DFT results

Br6SnZr (R-3), sulfur substitutional on bromine, substituted fraction x = 1/24 by HSE06 hybrid DFT -> calculated maximum bandgap in the neighbourhood of the Fermi energy 1.472 eV, calculated E_LUMO − E_HOMO 0.000 eV
GeHgRb2Se4 (I-4), (100) surface, 7.7 Å thick by r2SCAN meta-GGA -> valence band maximum below the vacuum level 5.38 eV
Zr4RhGe (I422) by SevenNet-0 (machine-learned potential) -> Voigt–Reuss–Hill shear modulus 16.48 GPa, Hill-averaged Young's modulus 47.36 GPa, c11 152.0 GPa, c12 115.3 GPa, c13 114.7 GPa, c33 135.8 GPa
IrLa2O2P2Ru (P-4m2), neutral ruthenium-on-iridium antisite defect, supercell size: 32 atoms by r2SCAN meta-GGA -> average outward relaxation of the first-neighbor shell around the defect -0.033 Å, maximum atomic displacement in the host lattice 0.033 Å
BaIr4La8 (C2/m) by vdW-DF2 (remark: doubtful: it includes the strain energy of another functional's geometry) -> E_f -0.60 eV per atom
AuMgPdZn (F-43m), (110) surface, 11.1 Å thick by DFT (PBEsol) -> surface energy 1.12 J/m^2
Al5Co4Mn (P4/mmm) by DFT (PBEsol) -> volume per atom 11.5 Å3/atom
Nb2S8VW (Pmm2), neutral niobium-site vacancy (site 2 of 2), supercell size: 24 atoms by HLE17 -> largest local spin magnetic moment μ_spin 1.443 μ_B
Ni2CuAl4 (R3m), (11-20) surface, 4.1 Å film by HSE06 hybrid DFT (remark: doubtful: the k-mesh, or the interpolation on it, may be too coarse) -> DOS within ~0.2 eV of EF 0.381 states/eV per atom
stannite Cu2HgSnSe4 (I-42m), Pt substituting for Cu, 1 in 8 by r2SCAN meta-GGA -> energy of substitution 1.33 eV
Co2Sc7Se2 (Imm2) by DFT-LDA -> DOS within ~0.4 eV of EF 0.901 states/eV per atom
YSeO3F (P21/c), H substituting for O (3-fold site), 1 in 12 by DFT-LDA (remark: doubtful: it includes the strain energy of another functional's geometry) -> energy of substitution 4.44 eV
MoO2Sc (R-3m), (11-20) surface, 6.0 Å thick by MACE-MPA-0 (machine-learned potential) -> surface energy 0.70 J/m^2
TiCrN (P4/nmm), (100) surface, 5.9 Å film by DFT (PBEsol) -> work function Φ 3.65 eV
Sc2ZnO4 (Fd-3m), In substituting for Sc, 1 in 8 by r2SCAN meta-GGA -> a-axis lattice constant 8.752 Å, average bond length at the dopant site (6 nearest neighbors) 2.171 Å, ΔV_atom/V_atom 0.874 %
Al2MoN2Zr3 (P3m1) by DFT-LDA -> DOS within ~0.2 eV of EF 0.377 states/eV per atom
ferroelectric LiTaO3 (R3c), P substituting for O, 1 in 24 by HSE06 hybrid DFT -> calculated maximum bandgap in the neighbourhood of the Fermi energy 1.839 eV, calculated E_LUMO − E_HOMO 1.839 eV, net μ_spin per cell 1 μ_B, largest local spin magnetic moment μ_spin 0.423 μ_B [measured: undoped LiTaO3 (R3c): band gap 4.8 eV]
Al5Cu3Ir2 (C2/m), silver substitutional on copper (10-fold site), substituted fraction x = 1/12 by DFT-LDA (remark: doubtful: it includes the strain energy of another functional's geometry) -> energy of substitution 0.55 eV
In2Li3 (R-3m), (10-11) surface, 11.7 Å thick by r2SCAN meta-GGA (remark: doubtful: it includes the strain energy of another functional's geometry) -> surface energy 0.71 J/m^2
BaSrSnO4 (Cmcm) by DFT-LDA (remark: doubtful: it includes the strain energy of another functional's geometry) -> E_f -2.70 eV per atom
Au2Nb (I4/mmm), zirconium substitutional on niobium, substituted fraction x = 1/9 by HSE06 hybrid DFT -> DOS within ~0.4 eV of EF 0.523 states/eV per atom
Ni3V4 (P6/mmm) by MACE-MPA-0 (machine-learned potential) -> volume per atom 12.2 Å3/atom
half-Heusler GeNiTi by DFT (PBEsol) -> E_f -0.75 eV per atom
SSe3SnV (Pm) by r2SCAN+D3(BJ) -> volume per atom 22.9 Å3/atom
CoV5 (Cmmm), neutral vanadium-site vacancy (next to 4 Co and 4 V), Co-rich case, periodic cell with 36 atoms by r2SCAN+rVV10 -> defect formation enthalpy ΔHf 2.84 eV
NScZr3 (Pm-3m) by DFT (PBEsol) -> DOS within ~0.4 eV of EF 0.899 states/eV per atom
Ge2Sn3 (Cm) by HSE06 hybrid DFT -> DOS within ~0.4 eV of EF 0.382 states/eV per atom
WAs2 (C2/m), Re substituting for W, 1 in 12 by DFT (PBEsol) -> DOS within ~0.4 eV of EF 0.388 states/eV per atom
C3CrTaTi (Cm) by DFT-LDA -> DOS within ~0.4 eV of EF 0.391 states/eV per atom, spin polarization near EF 1.42 %, largest local spin magnetic moment μ_spin 0.945 μ_B
Ga2In4Sr3 (C2/m), (010) surface, 4.9 Å thick by optB88-vdW -> calculated band-gap energy 0.00 eV
cobalt phosphoselenide (CoPSe) (P2_13) by HSE06 hybrid DFT -> calculated Eg (direct) 2.027 eV
ScInAl (P-6m2), (11-20) surface, 9.3 Å film by N12 (remark: doubtful) -> DOS within ~0.2 eV of EF 0.642 states/eV per atom